DFT results

Within PBE0-D3(BJ)//ωB97X-D3(BJ), the reactant complex of the gas-phase reaction Ru(dmbd)(CO)2 + Si(NH2)4 → RuH(NHSi(NH2)3)(dmbd)(CO)2 (singlet; second reactant: a molecular model of an amino group; surface modeled: silicon nitride; dmbd: 2,3-dimethylbutadiene) (remark: not checked against measurements) is found to have an enthalpy relative to the separated reactants at 298 K of -111.5 kJ/mol.

the reactant complex of the gas-phase protolysis Rh(acac)3 + HCl → Rh(acac)2Cl + Hacac (singlet; Hacac: acetylacetone (enol), acac: acetylacetonate) was studied in r2SCAN-D4//ωB97X-D3(BJ) (remark: not checked against measurements), where its enthalpy relative to the separated reactants at 298 K equals -36.6 kJ/mol.